Simulation summary

| Formula | Space group | Theory | Remark | net spin moment [Bohr magnetons per atom] |
|---|---|---|---|---|
| SmAl4C3N | C2/m | revTPSS | 4f moments left out | 0.00 |